When tetragonal Ag2Zn9Al in P4/mmm, no. 123 is calculated with DFT (r2SCAN), the bulk resistivity times mean free path along the axis where the product is largest is 11.4 ×10⁻¹⁶ Ω m². When GdSeBr in Pmmn is calculated with r²SCAN+rVV10, the net magnetization is 0.00 μB/atom. When Ag2PdIrF8 in P-1 is calculated with DFT (r2SCAN), the average volume of silver atoms by Bader partitioning is 19.0 Å³, the average volume of palladium atoms by Bader partitioning is 19.2 Å³, the average volume of iridium atoms by Bader partitioning is 12.2 Å³ and the average volume of fluorine atoms by Bader partitioning is 13.4 Å³. When CaPdZn4 in F-43m is calculated with DFT (r2SCAN), the heat of formation is -0.40 eV per atom. When monoclinic Cu8Ge3 in C2/m, no. 12 is calculated with DFT (r2SCAN), the width of the photon-energy range with hyperbolic dispersion is 0.00 eV and the ⟨ε_2^inter⟩ (800–2500 nm) is 53. We ran DFT (r2SCAN) on monoclinic Sc4Ni2Ga5 in P2/m, no. 10 and found that its real permittivity ε′ at 633 nm is -4.0 and its optical dielectric constant (imaginary part, 633 nm) is 15. When Ti5Mn4Au in P4/mmm is calculated with DFT (r2SCAN), the real permittivity ε′ at 633 nm is 6.6 and the optical dielectric constant (imaginary part, 633 nm) is 23. We ran r²SCAN+rVV10 on triclinic FrTaSiS5 in P-1, no. 2 and found that its main component V_zz of the EFG tensor at Si is 2.30 ×10²¹ V/m² and its EFG asymmetry parameter η at the Si site is 0.69.